Simulation summary

At the HSE level, the (010) surface of MgZn3O4 (P21/m) (4.5 Å film) (remark: doubtful: it includes the strain energy of another functional's geometry) shows a specific surface energy of 1.94 J/m2.
According to HSE, the Cr (001) surface (Pm-3n) (slab thickness = 12.9 Å) (remark: doubtful: it includes the strain energy of another functional's geometry) has a specific surface energy of 4.11 J/m2. In the lab, Cr (Im-3m) shows a mean surface energy of 2.3 J/m² (solid at melting point).
According to HSE, a (100) slab of Tc2P3 (technetium phosphide) (C2/m) (slab thickness = 20.4 Å) (remark: doubtful: it includes the strain energy of another functional's geometry) has a specific surface energy of 1.51 J/m2.
At the GAM level, the (10-11) surface of LiSnAs (R-3m) (10.8 Å film) shows a specific surface energy of 0.20 J/m2.
At the HISS level, the (110) surface of CoPd4Al5 (P4/mmm) (8.5 Å film) (remark: doubtful: it includes the strain energy of another functional's geometry) shows a specific surface energy of 1.47 J/m2.
According to HISS, the (101) surface of SrCo2Sb2 (I4/mmm) (8.0 Å film) (remark: doubtful: it includes the strain energy of another functional's geometry) has a specific surface energy of 0.31 J/m2.
According to PET-OMat-S (machine-learned potential), the (100) surface of SrInP (P4/nmm) (4.3 Å film) has a specific surface energy of 0.60 J/m2.
At the r²SCAN level, the (101) surface of alpha-CuAlBr4 (P-42c) (15.0 Å film) shows a specific surface energy of 0.09 J/m2.
According to GGA-PBEsol, a (100) slab of Sc5Fe intermetallic (C2/m) (slab thickness = 5.1 Å) has a specific surface energy of 1.14 J/m2.
At the HSE03 level, the ReO3-type ZrCaF6 (110) surface (slab thickness = 12.0 Å) (remark: doubtful: it includes the strain energy of another functional's geometry) shows a specific surface energy of 0.54 J/m2.
At the r²SCAN level, a (010) slab of Pt5AgZn6 intermetallic (Cmmm) (slab thickness = 18.0 Å) shows a specific surface energy of 1.68 J/m2.
According to LDA, a (001) slab of Zr3Zn4In2 intermetallic (C2/m) (slab thickness = 14.7 Å) (remark: doubtful: it includes the strain energy of another functional's geometry) has a specific surface energy of 1.48 J/m2.
At the PET-OMat-S (machine-learned potential) level, the (100) surface of Ni3Cu4 (C2/m) (4.1 Å film) shows a specific surface energy of 1.92 J/m2.
At the HSE level, the (010) surface of CsLiCdO2 (P-1) (11.2 Å film) shows a specific surface energy of 0.46 J/m2.
At the LDA level, a (11-20) slab of MgCdZn2Te4 (magnesium cadmium zinc telluride) (R3m) (slab thickness = 11.0 Å) (remark: doubtful: it includes the strain energy of another functional's geometry) shows a specific surface energy of 0.43 J/m2.
At the GGA-PBEsol level, the AgNa2AsS4 (100) surface (I-4) (slab thickness = 3.5 Å) shows a specific surface energy of 0.23 J/m2.
At the PET-OMat-S+D3(BJ) (machine-learned potential) level, the (101) surface of SrGaAlSe4 (P4/nbm) (12.0 Å film) shows a specific surface energy of 0.73 J/m2.
At the LDA level, a (10-10) slab of YScSe2 (yttrium scandium selenide) (P-3m1) (slab thickness = 9.9 Å) (remark: doubtful: it includes the strain energy of another functional's geometry) shows a specific surface energy of 0.95 J/m2.
At the LDA level, a (11-20) slab of Ru2CoCu intermetallic (P-6m2) (slab thickness = 3.9 Å) (remark: doubtful: it includes the strain energy of another functional's geometry) shows a specific surface energy of 3.33 J/m2.
According to GGA-PBEsol, a (10-10) slab of ScZr2Zn6 intermetallic (P6/mmm) (slab thickness = 6.4 Å) has a specific surface energy of 1.81 J/m2.
According to BEEF-vdW, a (11-20) slab of Ti2Ir3Sn2 intermetallic (R3m) (slab thickness = 4.4 Å) (remark: doubtful: it includes the strain energy of another functional's geometry) has a specific surface energy of 1.35 J/m2.
According to GGA-PBEsol, a (110) slab of YScRhPt intermetallic (P4mm) (slab thickness = 9.4 Å) has a specific surface energy of 1.32 J/m2.
According to HSEsol, a (10-10) slab of EuHgPb intermetallic (P63mc) (slab thickness = 8.6 Å) (remark: doubtful: it includes the strain energy of another functional's geometry) has a specific surface energy of 0.95 J/m2.
At the HSE level, a (110) slab of Y3CuO6 (yttrium copper oxide) (P-1) (slab thickness = 11.5 Å) shows a specific surface energy of 1.10 J/m2.
According to GGA-PBEsol, the (100) surface of BaAg2Ge2 (I4/mmm) (9.1 Å film) has a specific surface energy of 0.88 J/m2.
According to SevenNet-l3i5 (machine-learned potential), a (100) slab of RhPt2B (rhodium platinum boride) (Pmmn) (slab thickness = 8.3 Å) (remark: doubtful: the cells may differ in a second way, such as a distortion that only some of them made, so their differences needn't come from the stated change) has a specific surface energy of 1.57 J/m2.
At the optB86b-vdW level, the (10-10) surface of Sc3RhAl3Sn2 (P-62m) (18.0 Å film) (remark: doubtful: it includes the strain energy of another functional's geometry) shows a specific surface energy of 1.25 J/m2.
According to GGA-PBEsol, a (100) slab of CdHg2Zn2Te5 (cadmium mercury zinc telluride) (C2) (slab thickness = 20.0 Å) has a specific surface energy of 0.46 J/m2.
According to GGA-PBEsol, the Hf2CSn (11-20) surface (R3m) (slab thickness = 9.9 Å) has a specific surface energy of 2.27 J/m2.
According to PET-MAD-S 1.6 (machine-learned potential), a (100) slab of RbKMgH4 (rubidium potassium magnesium hydride) (I4mm) (slab thickness = 8.1 Å) has a specific surface energy of 0.40 J/m2.
At the SevenNet-l3i5 (machine-learned potential) level, the SmOF (0001) surface (R-3m) (slab thickness = 12.8 Å) shows a specific surface energy of 0.95 J/m2.
At the MACE-MPA-0 (machine-learned potential) level, a (100) slab of Pt2AuZn6 intermetallic (C2/m) (slab thickness = 8.1 Å) shows a specific surface energy of 1.17 J/m2.